Calculated properties

Task: estimate the HSE06 (partly with r2SCAN force constants) + T-matrix and Boltzmann transport result for B(Si) in 3C-silicon carbide (F-43m) (charge state -1, free-carrier scattering neglected, defect concentration 1 × 10²⁰ cm⁻³, T = 300 K, RTA) (remark: the same calculation in r2SCAN missed its lab check on dopants that give free carriers; the defect's scattering is probably a little low).
Answer: 50% accumulation frequency of the lattice thermal conductivity 4.7 THz and phonon MFP Λ at κ_cum/κL = 50% 790 nm

Q: What does PBEsol (partly with r2SCAN force constants) + T-matrix and Boltzmann transport give for Cr(Al) in wurtzite aluminum nitride (P6₃mc) (RTA at 300 K, q = +1, S = 2/2, n_def = 1×10²⁰ cm⁻³, without phonon–carrier scattering) (remark: the same calculation in r2SCAN missed its lab check on dopants that give free carriers; the defect's scattering is probably a little low; leaves out scattering by the defect's spin or reorientation)?
A: The 50% accumulation frequency of the lattice thermal conductivity is 3.7 THz and the phonon MFP Λ at κ_cum/κL = 50% is 430 nm.

Q: What does r2SCAN + T-matrix and Boltzmann transport give for Ni(C) in diamond (carbon) (defect charge +1, spin moment 1 μB, 1×10²⁰ defects per cm³, 300 K, BTE-RTA, phonon-electron scattering not included) (remark: this method missed its lab check on dopants that give free carriers; leaves out scattering by the defect's spin or reorientation; rough, as its spin state depends on the k-points; rough, as a distortion around the defect is nearly unstable)?
A: The 50% accumulation frequency of the lattice thermal conductivity is 17 THz and the phonon MFP Λ at κ_cum/κL = 50% is 69 nm.

Task: estimate the HSE06 (partly with r2SCAN force constants) + T-matrix and Boltzmann transport result for Sn(P) in zinc-blende boron phosphide (F-43m) (charge state -1, free-carrier scattering neglected, defect concentration 1 × 10²⁰ cm⁻³, T = 300 K, RTA) (remark: the same calculation in r2SCAN missed its lab check on dopants that give free carriers).
Answer: 50% accumulation frequency of the lattice thermal conductivity 5.9 THz and phonon MFP Λ at κ_cum/κL = 50% 110 nm

Q: What does HSE06 (partly with r2SCAN force constants) + T-matrix and Boltzmann transport give for Si on Al's site in zinc-blende AlP (F-43m) (charge +1, no free-carrier scattering, 1e20 defects/cm³, 300 K, relaxation-time approximation) (remark: the same calculation in r2SCAN missed its lab check on dopants that give free carriers; the defect's scattering is probably a little low)?
A: The 50% accumulation frequency of the lattice thermal conductivity is 2.8 THz and the phonon MFP Λ at κ_cum/κL = 50% is 250 nm.

Task: estimate the PBEsol (partly with r2SCAN force constants) + T-matrix and Boltzmann transport result for Zn(Sn) in rutile stannic oxide (charge state -2, free-carrier scattering neglected, defect concentration 1 × 10²⁰ cm⁻³, T = 300 K, RTA) (remark: the same calculation in r2SCAN missed its lab check on dopants that give free carriers; the defect's scattering is probably a little low; the change in the bonds probably reaches beyond the atoms calculated).
Answer: 50% accumulation frequency of the lattice thermal conductivity 2.7 THz and phonon MFP Λ at κ_cum/κL = 50% 62 nm

Q: What does PBEsol (partly with r2SCAN force constants) + T-matrix and Boltzmann transport give for Crᵢ in zinc-blende boron arsenide (1e20 neutral defects per cm³ at 300 K, in the relaxation time approximation) (remark: the same calculation in r2SCAN missed its lab check; from a small supercell, whose images affect the defect strongly)?
A: The 50% accumulation frequency of the lattice thermal conductivity is 1.7 THz and the phonon MFP Λ at κ_cum/κL = 50% is 1200 nm.

Q: What does r2SCAN + T-matrix and Boltzmann transport give for Au on Zn's site in wurtzite ZnO (P63mc) (charge -1, Au relaxed off the site, no free-carrier scattering, 1e20 defects/cm³, 300 K, relaxation-time approximation) (remark: this method missed its lab check on dopants that give free carriers; the defect's scattering is probably a little low)?
A: The 50% accumulation frequency of the lattice thermal conductivity is 2.5 THz and the phonon MFP Λ at κ_cum/κL = 50% is 30 nm.

Q: What does PBEsol (partly with r2SCAN force constants) + T-matrix and Boltzmann transport give for Mo(Ga) in zinc-blende gallium(III) arsenide (F-43m) (charge state -1, free-carrier scattering neglected, defect concentration 1 × 10²⁰ cm⁻³, T = 300 K, RTA) (remark: the same calculation in r2SCAN missed its lab check on dopants that give free carriers; the defect's scattering is probably a little low; the change in the bonds probably reaches beyond the atoms calculated; from a small supercell, whose images affect the defect strongly; sensitive to a small gap between the defect's levels)?
A: The 50% accumulation frequency of the lattice thermal conductivity is 1.4 THz and the phonon MFP Λ at κ_cum/κL = 50% is 240 nm.

Task: estimate the r2SCAN + T-matrix and Boltzmann transport result for substitutional vanadium on the Zn site in ZnInGaO₄ (indium gallium zinc oxide) (R3m) (ordered cell, defect charge +3, defect density 1e20 cm⁻³, relaxation time approximation at 300 K, scattering by free carriers not included) (remark: this method missed its lab check on dopants that give free carriers; the defect's scattering is probably a little low; the real, disordered material conducts heat much less well).
Answer: 50% accumulation frequency of the lattice thermal conductivity 1.3 THz and phonon MFP Λ at κ_cum/κL = 50% 310 nm

Task: estimate the r2SCAN + T-matrix and Boltzmann transport result for a vacancy on O's site in monoclinic ZrO2 (P21/c) (fourfold O site, charge +2, no free-carrier scattering, 1e20 defects/cm³, 300 K, relaxation-time approximation) (remark: this method missed its lab check on dopants that give free carriers; the defect's scattering is probably a little low; the host's anharmonic force constants fit less well than usual; a lower structure may have been missed; this charge state may not be the stable one).
Answer: 50% accumulation frequency of the lattice thermal conductivity 2.6 THz and phonon MFP Λ at κ_cum/κL = 50% 25 nm

Task: estimate the HSE06 (partly with r2SCAN force constants) + T-matrix and Boltzmann transport result for Y(Si) in diamond cubic silicon (Fd-3m) (q = -1, Y relaxed off-site, no electron–phonon scattering, defect density 1e20 cm⁻³, T = 300 K, relaxation time approximation) (remark: the same calculation in r2SCAN missed its lab check on dopants that give free carriers; from a small supercell, whose images affect the defect strongly; rough, as an atom is too loosely held to be harmonic).
Answer: 50% accumulation frequency of the lattice thermal conductivity 2.1 THz and phonon MFP Λ at κ_cum/κL = 50% 160 nm

Q: What does HSE06 (partly with r2SCAN force constants) + T-matrix and Boltzmann transport give for F(O) in baddeleyite-type hafnium dioxide (threefold-coordinated O site, -1 charge state, free-carrier scattering neglected, defect concentration 1×10²⁰ cm⁻³, T = 300 K, RTA) (remark: the same calculation in r2SCAN missed its lab check on dopants that give free carriers; the defect's scattering is probably a little low; the change in the bonds probably reaches beyond the atoms calculated; the host's anharmonic force constants fit less well than usual)?
A: The 50% accumulation frequency of the lattice thermal conductivity is 2.2 THz and the phonon MFP Λ at κ_cum/κL = 50% is 43 nm.

Q: What does HSE06 (partly with r2SCAN force constants) + T-matrix and Boltzmann transport give for Si on N's site in BN (F-43m) (charge +2, 3 unpaired electrons, no free-carrier scattering, 1e20 defects/cm³, 300 K, relaxation-time approximation) (remark: the same calculation in r2SCAN missed its lab check on dopants that give free carriers; the defect's scattering is probably a little low; leaves out scattering by the defect's spin or reorientation; from a small supercell, whose images affect the defect strongly)?
A: The 50% accumulation frequency of the lattice thermal conductivity is 6.4 THz and the phonon MFP Λ at κ_cum/κL = 50% is 530 nm.

Task: estimate the PBEsol (partly with r2SCAN force constants) + T-matrix and Boltzmann transport result for B(Mg) in B1 magnesia (q = +1, B relaxed off-site, no electron–phonon scattering, defect density 1e20 cm⁻³, T = 300 K, relaxation time approximation) (remark: the same calculation in r2SCAN missed its lab check on dopants that give free carriers; the defect's scattering is probably a little low).
Answer: 50% accumulation frequency of the lattice thermal conductivity 5.3 THz and phonon MFP Λ at κ_cum/κL = 50% 32 nm

Q: What does r2SCAN + T-matrix and Boltzmann transport give for Oᵢ in α-gallium(III) nitride (defect charge +1, spin moment 1 μB, 1×10²⁰ defects per cm³, 300 K, BTE-RTA, phonon-electron scattering not included) (remark: this method missed its lab check on dopants that give free carriers; the defect's scattering is probably a little low; leaves out scattering by the defect's spin or reorientation)?
A: The 50% accumulation frequency of the lattice thermal conductivity is 2.2 THz and the phonon MFP Λ at κ_cum/κL = 50% is 800 nm.

Q: What does PBEsol (partly with r2SCAN force constants) + T-matrix and Boltzmann transport give for Sn(In) in ZB indium(III) arsenide (charge state +1, free-carrier scattering neglected, defect concentration 1 × 10²⁰ cm⁻³, T = 300 K, RTA) (remark: the same calculation in r2SCAN missed its lab check on dopants that give free carriers; the defect's scattering is probably a little low; the host's gap nearly or wholly closes in this functional)?
A: The 50% accumulation frequency of the lattice thermal conductivity is 1.0 THz and the phonon MFP Λ at κ_cum/κL = 50% is 340 nm.

Q: What does r2SCAN + T-matrix and Boltzmann transport give for Hf(Ga) in β-gallia (octahedral Ga site, +1 charge state, phonon-carrier scattering neglected, defect concentration 1×10²⁰ cm⁻³, 300 K, RTA) (remark: this method missed its lab check on dopants that give free carriers; the defect's scattering is probably a little low)?
A: The 50% accumulation frequency of the lattice thermal conductivity is 2.0 THz and the phonon MFP Λ at κ_cum/κL = 50% is 60 nm.

Task: estimate the HSE06 (partly with r2SCAN force constants) + T-matrix and Boltzmann transport result for Co on In's site in zinc-blende InP (F-43m) (charge -1, 3 unpaired electrons, no free-carrier scattering, 1e20 defects/cm³, 300 K, relaxation-time approximation) (remark: the same calculation in r2SCAN missed its lab check on dopants that give free carriers; the defect's scattering is probably a little low; leaves out scattering by the defect's spin or reorientation).
Answer: 50% accumulation frequency of the lattice thermal conductivity 1.4 THz and phonon MFP Λ at κ_cum/κL = 50% 670 nm

Q: What does PBEsol (partly with r2SCAN force constants) + T-matrix and Boltzmann transport give for B(In) in cubic indium sesquioxide (C2-symmetric In site, neutral, B relaxed off the site, like an interstitial beside a vacancy, 1e20 defects/cm³, 300 K, relaxation-time approximation) (remark: the same calculation in r2SCAN missed its lab check)?
A: The 50% accumulation frequency of the lattice thermal conductivity is 1.1 THz and the phonon MFP Λ at κ_cum/κL = 50% is 160 nm.

Task: estimate the r2SCAN + T-matrix and Boltzmann transport result for B(Ge) in germanium-I (charge state -1, free-carrier scattering neglected, defect concentration 1 × 10²⁰ cm⁻³, T = 300 K, RTA) (remark: this method missed its lab check on dopants that give free carriers).
Answer: 50% accumulation frequency of the lattice thermal conductivity 1.3 THz and phonon MFP Λ at κ_cum/κL = 50% 570 nm

Q: What does r2SCAN + T-matrix and Boltzmann transport give for B(Si) in zinc-blende Ge₀.₅Si₀.₅ (F-43m) (ordered cell, defect charge -1, defect density 1e20 cm⁻³, relaxation time approximation at 300 K, scattering by free carriers not included) (remark: this method missed its lab check on dopants that give free carriers; the real, disordered material conducts heat much less well)?
A: The 50% accumulation frequency of the lattice thermal conductivity is 1.9 THz and the phonon MFP Λ at κ_cum/κL = 50% is 1000 nm.